Computed values

When Ni migration by the vacancy mechanism in TiAl3 (I4/mmm) (on Al's site, paired with a vacancy of Al) is calculated with r²SCAN, the m_Ni at the TS is 0.0 Bohr magnetons, the relaxation volume ΔV_rel at the transition state is -5.0 Å^3, the shortest Ni-Al interatomic distance at the saddle point is 2.39 Å and the shortest Ni-Ti interatomic distance at the saddle point is 2.50 Å.